DFT results

1. Si2CN4 [Aea2], +1% strain along the [010] axis, no transverse cell relaxation: r²SCAN+rVV10 (remark: doubtful) hole mass (harmonic mean over directions) 2.241 m_e